{"compound": "Mo2Te3", "space_group": "C2/m", "method": "rev-vdW-DF2", "density [g/cm³]": 7.77, "energy above competing phases [meV/atom]": 140, "states at Fermi level [per eV per atom]": 0.62}
{"compound": "BaCaCdGa2GeO8", "space_group": "Pc", "method": "r²SCAN", "calculated band gap [eV]": 3.13}
{"compound": "GeLa2Se", "space_group": "I4_1/amd", "method": "r²SCAN", "shear modulus [GPa]": 39, "Young's modulus [GPa]": 96}
{"compound": "InN2Nb", "space_group": "P6_3/mmc", "system": "temperature: 300, doping: 20", "method": "scattering in proportion to the density of states in r²SCAN with spin-orbit coupling", "Seebeck coefficient with 10²⁰ electrons per cm³ at 300 K, with scattering in proportion to the density of states [μV/K]": -93, "Seebeck coefficient with 10²⁰ holes per cm³ at 300 K, with scattering in proportion to the density of states [μV/K]": 81}
{"compound": "cinnabar CdTe", "space_group": "P3221", "method": "HSE06+D3", "net magnetic moment [μB per atom]": 0.00}
{"compound": "PbNb2S4", "space_group": "R-3m", "method": "r²SCAN+rVV10", "shear modulus [GPa]": 24, "Young's modulus [GPa]": 64}
{"compound": "HgNi15TiSi7O32", "space_group": "Cm", "method": "r²SCAN+U", "bulk modulus [GPa]": 204}
{"compound": "Ge5Pt2", "space_group": "C2/c", "method": "r²SCAN", "density [g/cm³]": 10.06, "energy above competing phases [meV/atom]": 113, "cohesive energy [eV/atom]": 4.57, "states at Fermi level [per eV per atom]": 0.22}
{"compound": "SrAgCuSiTe4", "space_group": "I-4", "method": "r²SCAN", "electronic permittivity by r2SCAN": 8.74}
{"compound": "Sr2Ti6N9", "space_group": "P-31m", "method": "r²SCAN", "volume [Å³ per atom]": 11.8}
{"compound": "Al20Li2Mg", "space_group": "I4/mmm", "system": "pair: Al Li", "method": "a learned potential", "cost of the cheapest exchange of two atoms by a learned potential, in cells that it relaxed and DFT didn't [eV]": -0.29, "height of the lowest other order in the smallest cells, or in any if it lies clearly below the crystal, by a learned potential, in cells that it relaxed and DFT didn't [meV per atom]": -8}
{"compound": "CdCu2S4Si", "space_group": "I-42m", "method": "r²SCAN+rVV10", "density [g/cm³]": 4.36, "energy above competing phases [meV/atom]": -15, "cohesive energy [eV/atom]": 3.98, "measured": "CdCu2S4Si (orthorhombic, Pmn21): density = 4.27 g/cm³ (X-ray density)"}
{"compound": "GdN3SiSr", "space_group": "Cmce", "method": "r²SCAN", "density [g/cm³]": 6.25, "energy above competing phases [meV/atom]": -20, "cohesive energy [eV/atom]": 5.68}
{"compound": "ZrMo3O8", "space_group": "P3m1", "method": "HSE06", "calculated band gap [eV]": 1.80}
{"compound": "Br2La5O5P3Zn3 (100) surface", "space_group": "P4/nmm", "method": "r²SCAN+rVV10", "surface energy [J/m²]": 1.07}
{"compound": "Al4C4Si", "space_group": "I-42m", "method": "r²SCAN", "shear modulus [GPa]": 137, "Young's modulus [GPa]": 323}